Simulation summary

DFT (r2SCAN) run on Na2Zn6O7 in No. 12 finished: V/N = 12.2 A^3/atom